compound & method & remark & bond dissociation energy at 0 K [eV] \\
\hline
the gas-phase dissociation TaF2Cl2 → TaFCl2 + F & PBE0-D3(BJ)//ωB97X-D3(BJ) & not checked against measurements; a ground state's spin is unsure & 5.80 \\